First-principles data

Within r²SCAN+rVV10, MgXe₂ [P4/nmm] is found to have a Fermi-level DOS including spin-orbit effects of 0.19 per eV per atom and a cohesive energy including spin-orbit coupling of 0.42 eV atom⁻¹.